DFT results

Formula; Space group; Case; Functional; Result
BaAs2; Pc; (011) surface, ending in Ba over As and As and, on the other side, ending in As over As and As; r2SCAN+rVV10; "average surface formation energy 0.65 J/m^2; mean direction-averaged surface stress (tensile positive) 0.9 N/m"
Ga3Al; Cmmm; (010) surface, ending in 2 Ga over GaAl and, on the other side, ending in GaAl over 2 Ga; r2SCAN; "average surface formation energy 0.57 J/m^2; mean direction-averaged surface stress (tensile positive) 2.4 N/m"
Ba₆Ru₃O₁₄(01-11) surface; P3, #143; terminated by Ba over O; r2SCAN; "average surface formation energy 0.41 J/m^2; mean direction-averaged surface stress (tensile positive) 0.2 N/m"
Cu₈O₇(1 0 0) surface; Cm, #8; terminated by O over O and Cu and, on the other side, terminated by O over O and 4 Cu; r2SCAN; "average surface formation energy 0.84 J/m^2; mean direction-averaged surface stress (tensile positive) 0.1 N/m"
C14 Laves phase DyOs₂(0001) surface; -; terminated by Os over Dy and, on the other side, terminated by Dy over 3 Os; r2SCAN; "average surface formation energy 2.27 J/m^2; mean direction-averaged surface stress (tensile positive) 0.8 N/m"
La₆Bi₅Te(0 1 0) surface; C2/m, #12; terminated by La₂Bi₂ over La₂Bi₂ and, on the other side, terminated by La₂BiTe over La₂Bi₂; r2SCAN+rVV10; "average surface formation energy 1.06 J/m^2; mean direction-averaged surface stress (tensile positive) 0.8 N/m"
hexagonal FeGe(10-11) surface; P6/mmm, #191; terminated by 2 Fe over Ge and, on the other side, terminated by Ge over FeGe; r2SCAN; "average surface formation energy 1.54 J/m^2; mean direction-averaged surface stress (tensile positive) 1.0 N/m"
MgNiIr(0 1 1) surface; Imma, #74; terminated by half a layer of Mg over Ir and, on the other side, terminated by half a layer of Mg over Ni₂Ir; r2SCAN; "average surface formation energy 2.03 J/m^2; mean direction-averaged surface stress (tensile positive) 2.0 N/m"
MnCoAl12; Amm2; (100) surface, ending in CoAl2 over Al and, on the other side, ending in Al over 2 Al; r2SCAN; "average surface formation energy 1.39 J/m^2; mean direction-averaged surface stress (tensile positive) 1.5 N/m"
AgCu₂MnSe₄(1 1 0) surface; I-42m, #121; terminated by AgMnSe₂ over Se and, on the other side, terminated by Se over 2 Cu; r2SCAN; "average surface formation energy 0.41 J/m^2; mean direction-averaged surface stress (tensile positive) 0.2 N/m"
Ni₂FePdO₆(10-11) surface; R3, #146; terminated by Ni over O and, on the other side, terminated by O over Fe, O and O; r2SCAN; "average surface formation energy 1.42 J/m^2; mean direction-averaged surface stress (tensile positive) -0.5 N/m"
LaPd₂O₄(0 0 1) surface; I4₁/a, #88; terminated by 2 O over 2 Pd and, on the other side, terminated by La over 2 O; r2SCAN; "average surface formation energy 2.01 J/m^2; mean direction-averaged surface stress (tensile positive) -0.5 N/m"
Ba₂Fe₂N₃(1 1 0) surface; Cmce, #64; terminated by N over Ba and, on the other side, terminated by Ba over Fe; r2SCAN; "average surface formation energy 0.96 J/m^2; mean direction-averaged surface stress (tensile positive) -0.6 N/m"
CdIn₄As₄Se(01-120) surface; R3m, #160; terminated by CdIn₄As₄Se over CdIn₄As₄Se; r2SCAN+rVV10; "average surface formation energy 0.65 J/m^2; mean direction-averaged surface stress (tensile positive) 0.5 N/m"
V₂AlC MAX phase(10-11) surface; P6₃/mmc, #194; terminated by C over Al and, on the other side, terminated by Al over V; r2SCAN; "average surface formation energy 2.74 J/m^2; mean direction-averaged surface stress (tensile positive) 1.3 N/m"
Ba₁₂Ga₃O₄(1 1 0) surface; Im-3, #204; terminated by half a layer of Ba over Ba and, on the other side, terminated by half a layer of Ba over 2 Ba and Ba₂Ga₂O₂; r2SCAN+rVV10; "average surface formation energy 0.55 J/m^2; mean direction-averaged surface stress (tensile positive) 0.7 N/m"
Yb₃AuIn₃Ge₂(0001) surface; P-62m, #189; terminated by In₃Ge₂ over Yb₃Au and, on the other side, terminated by Yb₃Au over In₃Ge₂; r2SCAN; "average surface formation energy 1.31 J/m^2; mean direction-averaged surface stress (tensile positive) 1.0 N/m"
α-La₃Al₁₁(0 1 1) surface; -; terminated by Al over Al and La; r2SCAN; "average surface formation energy 1.11 J/m^2; mean direction-averaged surface stress (tensile positive) 1.0 N/m"
Mo₃Cr₂MnB₄(0 1 0) surface; Amm2, #38; terminated by Mo over 2 Cr and, on the other side, terminated by B over MoMnB₂; r2SCAN; "average surface formation energy 3.37 J/m^2; mean direction-averaged surface stress (tensile positive) 2.7 N/m"
BaMg₆Ag₄(10-10) surface; P-6m2, #187; terminated by 2 Mg over Ag and, on the other side, terminated by Ba over Mg; r2SCAN; "average surface formation energy 0.70 J/m^2; mean direction-averaged surface stress (tensile positive) 1.0 N/m"
Ca2Pt2Cd; Immm; (011) surface, ending in Cd over Pt and, on the other side, ending in Pt over Ca; r2SCAN; "average surface formation energy 1.03 J/m^2; mean direction-averaged surface stress (tensile positive) 0.9 N/m"
Ga₇BN₈(0 1 0) surface; Cm, #8; terminated by Ga₃BN₄ over N and, on the other side, terminated by N over Ga₄N₂; r2SCAN; "average surface formation energy 1.64 J/m^2; offset of the empty surface band minimum below the bulk CBM 0.17 eV; mean direction-averaged surface stress (tensile positive) -0.6 N/m"
Ca₈Sb₅Te(1 1 0) surface; I-4, #82; terminated by half a layer of Te over Ca; r2SCAN+rVV10; "average surface formation energy 0.88 J/m^2; mean direction-averaged surface stress (tensile positive) -0.1 N/m"
Y8GeP3S4; R-3m; (0001) surface, ending in half a plane of S over 4 Y; r2SCAN; "average surface formation energy 1.33 J/m^2; mean direction-averaged surface stress (tensile positive) -0.3 N/m"